First-principles data

When the (010) surface of K$_{16}$Zn$_{8}$OTe$_{15}$ in #31 is calculated with r²SCAN, the r2SCAN molecular adsorption energy of H$_{2}$ is -0.12 eV.